Calculated properties

amorphous-phase InGaZnO4, O atom (bonded to 1 In and 2 Ga at 1.82 to 2.19 Å), defect-free, quenched sample 7 / r2SCAN with semicore states (remark: such values missed their lab check; a learned potential made the glass) / quadrupole coupling C_Q of ¹⁷O: 4.99 MHz